Computed values

formula; symmetry; functional; result
KMnF4 (potassium tetrafluoromanganate(III)); No. 14; hybrid DFT (HSE06); calculated direct band gap 3.72 eV
Rb3H2I; P-3m1; hybrid DFT (HSE06); "calculated direct band gap 4.24 eV; calculated energy gap including spin-orbit interaction 4.19 eV; calculated min. direct gap (incl. SOC) 4.19 eV"